Calculated properties

When Tl2Cr3O12 (P21/c) is calculated with r2SCAN+U, the calculated bandgap is 2.20 eV.
We ran HSE06 on monoclinic Ba₃BiO₅ (P2₁/c) and found that its calculated bandgap is 0.82 eV.
When orthorhombic Ba₂SbN₃ (Cmc2₁) is calculated with HSE06, the calculated bandgap is 2.25 eV.
When monoclinic LiBiTiO₄ (P2/c) is calculated with r2SCAN+rVV10, the calculated bandgap is 2.74 eV.
When PbS (P63/mmc) is calculated with HSE06, the calculated bandgap is 0.58 eV. Experiment gives PbS (Fm-3m) a band gap of 0.41 eV (direct).
We ran r²SCAN on cubic Sc₃ZrCo₂Ga₂ (Pn3̄m) and found that its calculated bandgap is 0.00 eV.
When cubic SrLaCrGeO₆ (F4̄3m) is calculated with r2SCAN+rVV10, the calculated bandgap is 1.81 eV.
When HgSb2O6 (P-31m) is calculated with HSE06, the calculated bandgap is 2.14 eV.
We ran G0W0 with spin-orbit coupling on AgIn(CO3)2 (R-3) and found that its calculated bandgap is 4.96 eV.
When monoclinic TiSi₆(BH₄)₄F₂₄ (C2) is calculated with r2SCAN+rVV10, the calculated bandgap is 3.70 eV.
We ran BEEF-vdW on monoclinic KBiO₂ (C2/c) and found that its calculated bandgap is 2.00 eV.
When hexagonal Ca₄CuAsS₃ (P6₃/mmc) is calculated with r2SCANh, the calculated bandgap is 0.81 eV.
We ran rev-vdW-DF2 on orthorhombic Cs₃Li₂GeAsP₂ (Cmcm) and found that its calculated bandgap is 0.92 eV.
We ran HSE06 on monoclinic HfSi₃S₈ (P2₁) and found that its calculated bandgap is 2.35 eV.
We ran HSE06 on Be4TeSe3 (Pmn21) and found that its calculated bandgap is 3.67 eV.
When SrPd2As2 (I4/mmm) is calculated with PBEsol, the calculated bandgap is 0.00 eV. In the lab, SrPd2As2 (I4/mmm) shows a band gap of 0 eV (ThCr2Si2 type, collapsed tetragonal, a metal, no gap).
When Sc3Ti3BTe2 (P-62m) is calculated with r²SCAN, the calculated bandgap is 0.00 eV.
When hexagonal Mg₂Mo₃O₈ (P6₃mc) is calculated with HSE06, the calculated bandgap is 2.98 eV.
We ran HSE06 on triclinic La₆Mg₅Be₇P₆N₂₄ (P1) and found that its calculated bandgap is 3.87 eV.
We ran HSE06 on monoclinic Li₃Cu₃Zn₂Al₆SeS₁₃ (P2) and found that its calculated bandgap is 3.08 eV.
When orthorhombic Gd₂ZrO₅ (Cmcm) is calculated with r2SCAN+rVV10, the calculated bandgap is 4.17 eV.
When La3Bi5O8I4Cl4 (Pmm2) is calculated with DD-RSH-CAM with spin-orbit coupling, the calculated bandgap is 2.70 eV.
When orthorhombic Li₆Zn₉N₈ (Imm2) is calculated with HSE06, the calculated bandgap is 1.40 eV.
We ran r²SCAN on Ca2Cu9Ti8Ru4O36 (Immm) and found that its calculated bandgap is 0.00 eV.
We ran HSE06 on Ca4PrTb3Al4Te16 (P-1) (remark: 4f levels left out) and found that its calculated bandgap is 2.05 eV.
We ran HSE06 on orthorhombic Mg₂MnN₂ (Ibam) and found that its calculated bandgap is 1.56 eV.
We ran HSE06 on Ni2FeSbO6 (R3) and found that its calculated bandgap is 3.39 eV.
When rhombohedral NiFeCrSnO₆ (R3) is calculated with r2SCANh, the calculated bandgap is 2.92 eV.
When LiTlCd2Se4 (I-42m) is calculated with HSE06, the calculated bandgap is 1.54 eV.
When orthorhombic InAlSiO₅ (Pnma) is calculated with HSE06, the calculated bandgap is 4.76 eV.
When tetragonal CuAu₂TaTe₄ (P4̄2m) is calculated with r2SCAN+rVV10, the calculated bandgap is 1.05 eV.
When trigonal CsY₂Si₂Te₂ (P3̄m1) is calculated with r²SCAN, the calculated bandgap is 0.00 eV.